Calculated properties

hexagonal YPtAs (P6₃/mmc, hexagonal) | r2SCAN | density of states at the Fermi level with spin-orbit coupling 0.24 per eV per atom
tetragonal KBa₄Sb₃O (I4/mcm, tetragonal) | r²SCAN with spin–orbit coupling (remark: The undoped crystal's own electrons and holes change the coefficient by 10 μV/K or more up to 10¹⁸ per cm³ at 900 K, and the second set's often at heavier doping and lower temperature too. Those values hang on the gap, and on giving electrons and holes the same relaxation time. r2SCAN usually makes a gap too narrow. HSE06 gives these bands a gap of 1.59 eV) | thermoelectric power of the undoped crystal at 600 K -769 μV/K | thermoelectric power of the undoped crystal at 900 K -566 μV/K
rhombohedral CaBiO₃ (R3, rhombohedral), electron transport | r²SCAN with spin–orbit coupling (remark: The undoped crystal's own electrons and holes change the coefficient by 10 μV/K or more up to 10¹⁸ per cm³ at 900 K, and the second set's often at heavier doping and lower temperature too. Those values hang on the gap, and on giving electrons and holes the same relaxation time. r2SCAN usually makes a gap too narrow. HSE06 gives these bands a gap of 1.66 eV) | Seebeck coefficient at 600 K and a carrier concentration of 1e+18 cm⁻³ -638 μV/K | Seebeck coefficient at 600 K and a carrier concentration of 1e+19 cm⁻³ -440 μV/K | Seebeck coefficient at 600 K and a carrier concentration of 1e+20 cm⁻³ -248 μV/K | Seebeck coefficient at 600 K and a carrier concentration of 1e+21 cm⁻³ -92 μV/K
monoclinic YVF₅ (C2/c, monoclinic) | r²SCAN+U | rms atomic displacement of yttrium per Cartesian direction at 0 K 0.036 Å | rms atomic displacement of vanadium per Cartesian direction at 0 K 0.041 Å | rms atomic displacement of fluorine per Cartesian direction at 0 K 0.070 Å
Sc2CrVO6 (R3) | PBEsol+U | effective e33 along the optimum direction 1.05 C/m² | maximum longitudinal piezoelectric strain constant 8.2 pC/N | highest piezoelectric d constant for shear deformation 17.0 pC/N | hydrostatic piezoelectric strain coefficient (magnitude) 2.7 pC/N | max. longitudinal piezo voltage constant g 47.8 mV m/N | maximum thickness-mode electromechanical coupling coefficient k_t² 2.8 %
Ba4In6O13 (Iba2) | r2SCAN | specific heat at constant volume at 298 K 0.336 J/(g K)
Sr2Ca3P4 (P21/c) | r2SCAN | strongest infrared line wavenumber 243 cm⁻¹ | IIR of the strongest band 818 km/mol | IR intensity summed over all modes 4499 km/mol | highest LO frequency of the IR-active modes 315 cm⁻¹
triclinic BiAs₂S₄ (P1, triclinic), free holes | r²SCAN with spin–orbit coupling (remark: The undoped crystal's own electrons and holes change the coefficient by 10 μV/K or more up to 10¹⁸ per cm³ at 900 K, and the second set's often at heavier doping and lower temperature too. Those values hang on the gap, and on giving electrons and holes the same relaxation time. r2SCAN usually makes a gap too narrow. HSE06 gives these bands a gap of 1.36 eV) | largest ratio of power factor to scattering time at 300 K 8.1 ×10¹⁰ W/(m K² s) | largest ratio of power factor to scattering time at 600 K 14 ×10¹⁰ W/(m K² s) | largest ratio of power factor to scattering time at 900 K 15 ×10¹⁰ W/(m K² s)
rhombohedral ScInO₃ (R3̄, rhombohedral) | r2SCAN | vib. free energy (50 K) 64 meV atom⁻¹ | vib. free energy (100 K) 63 meV atom⁻¹ | vib. free energy (200 K) 55 meV atom⁻¹ | vib. free energy (298 K) 40 meV atom⁻¹ | vib. free energy (600 K) -44 meV atom⁻¹ | vib. free energy (1000 K) -211 meV atom⁻¹
orthorhombic Nb₅B₆ (Cmmm, orthorhombic), temperature: 300 K | r2SCAN (remark: metallic, and in good metals electrons carry most of the heat; the lattice part leaves out scattering by electrons, so may be too high) | Wiedemann–Franz electronic thermal conductivity at 300 K 59 W/mK | κ_lat 110 W/mK | isotopically pure lattice thermal conductivity 110 W/mK | lattice thermal conductivity at a grain size of 100 nm 36 W/mK | phonon thermal diffusivity 39 mm²/s | volumetric heat capacity at constant volume 2.72 MJ/(m³ K) | anharmonic linewidth/frequency (heat-capacity-weighted, %) 0.23
CdZn3O4 (Pmn21), at 300 K | r2SCAN | upper cut-off frequency enclosing 50% of the integrated spectral thermal conductivity κ(ω) for 100 nm grains 83 cm⁻¹ | upper cut-off frequency enclosing 90% of the integrated spectral thermal conductivity κ(ω) for 100 nm grains 183 cm⁻¹
monoclinic Ba₂Sb₂O₂Se₃ (C2/m, monoclinic), free holes | HSE06 with spin–orbit coupling | maximum PF/τ at 300 K with a Seebeck coefficient of at least 100 μV/K in magnitude 9.9 ×10¹⁰ W/(m K² s)